We ran rVV10 on SnPtS2Te2 (P3m1) (+2% biaxial strain in the (0001) plane) and found that its density of states within about 0.2 eV of the Fermi energy is 0.409 states/eV per atom, its strain energy is 5.274 meV/atom and its mean in-plane stress (negative in compression) is 1.778 GPa.
We ran r²SCAN+SOC on C1 Si1 Ta4 (P2/m, monoclinic) and found that its density of states within about 0.4 eV of the Fermi energy is 0.366 states/eV per atom and its mixing energy relative to Ta$_2$C and Ta$_2$Si in the P-3m1 structure is 178.4 meV/atom.
We ran PET-OMat-S (machine-learned potential) on P2 Zn1 Zr6 (P-62m, hexagonal) and found that its lowest optical phonon frequency at Γ (imaginary shown as negative) is 89.45 cm^-1.
We ran PBE0 on Al1 S1 Si1 (R-3m, rhombohedral) (at a pressure of 1 GPa) and found that its theoretical smallest direct gap is 3.007 eV.
When Nb1 Rb1 S3 (Amm2, orthorhombic) is calculated with HSE06 (remark: doubtful: it includes the strain energy of another functional's geometry), the E$_f$ is -1.07 eV per atom.
When CoAuIn4 (P4/mmm) is calculated with PBEsol, the lowest optical phonon frequency at Γ (imaginary shown as negative) is 78.28 cm^-1.
We ran SCAN on Al1 Cu1 Ga1 Hf1 (Pmmm, orthorhombic) (remark: doubtful: it includes the strain energy of another functional's geometry) and found that its E$_f$ is -0.43 eV per atom.
When Cu1 Na2 O2 Rb1 (I4/mmm, tetragonal) is calculated with PBEsol, the VRH shear modulus G is 8.18 GPa, the E$_{Hill}$ is 23.01 GPa, the elastic constant C$_{11}$ is 72.33 GPa, the elastic constant C$_{12}$ is 21.15 GPa and the elastic constant C$_{13}$ is 33.60 GPa.
When As1 Bi1 Se1 (C2/m, monoclinic) (at a pressure of 1 GPa) is calculated with LDA, the atomic volume is 25.8 Å^3/atom.
When Al3 As1 B1 P3 (Pmm2, orthorhombic) is calculated with PET-OMAD-S (machine-learned potential) (remark: without LO-TO splitting), the highest-frequency Γ mode without LO–TO splitting is 619 cm^-1.
When zinc blende beryllium selenide (applied [001]–[110] shear of +2.25%) is calculated with DSH, the theoretical E$_g$ is 3.87 eV. As measured, unstrained BeSe (F-43m) has a band gap of 4.0 eV.
When rubidium calcium chloride (Pm-3m, cubic) is calculated with HSE06 (remark: without LO-TO splitting), the highest-frequency Γ mode without LO–TO splitting is 265 cm^-1.
We ran BLYP on Ba3 Hf2 O9 Sn1 (P-3m1, trigonal) and found that its directional harmonic mean hole mass ⟨1/m$_h$*⟩⁻¹ is 1.205 m₀.
When Br1 Cl1 V1 (P3m1, trigonal) is calculated with LDA (remark: not the ground state), the bulk modulus B is 37 GPa.
When Al1 As3 Ga4 N2 (R3m, rhombohedral) ((0001) plane strained biaxially by -0.5%) is calculated with r²SCAN+D3(BJ), the density of states within about 0.2 eV of the Fermi energy is 0.094 states/eV per atom.
When Cd1 Cu2 S2 Si1 Te2 (C2, monoclinic) (+1% strain applied along the [001] axis) is calculated with r²SCAN+D3(BJ)-ATM, the atomic volume is 23.0 Å^3/atom.
We ran PBEsol on Br2 Cl2 Hg1 Na2 (C2, monoclinic) and found that its E$_f$ is -1.23 eV per atom.
We ran PET-OMAD-S (machine-learned potential) on Pb4CdTeSe4 (I4/m) and found that its E$_f$ is -0.47 eV per atom.
When ordered Rb$_{0.5}$Na$_{2.5}$P (P3m1, trigonal) is calculated with HSE06, the atomic volume is 27.0 Å^3/atom.
We ran HSE06+D3(BJ) on Se1 Ta2 (P4/nmm, tetragonal) (+1.6% strain applied along the [100] axis) (remark: without LO-TO splitting) and found that its highest-frequency Γ mode without LO–TO splitting is 233 cm^-1.
When ZrSe (P4/nmm) (on the lattice of ZrS) is calculated with mBEEF, the density of states within about 0.2 eV of the Fermi energy is 0.629 states/eV per atom.
We ran r²SCAN on In2 Mg6 Pt1 (P-62m, hexagonal) and found that its theoretical E$_g$ is 0.00 eV.
We ran RS-DDH on thorianite (thorium dioxide) (-2.25% strain applied along the [111] axis) and found that its theoretical E$_g$ is 6.50 eV. As measured, unstrained ThO2 (Fm-3m) has a band gap of 5.75 eV.
When Ag2 Ge1 La1 Si1 (I4mm, tetragonal) ((001) plane strained biaxially by +1.2%) is calculated with TPSS, the density of states within about 0.2 eV of the Fermi energy is 0.272 states/eV per atom.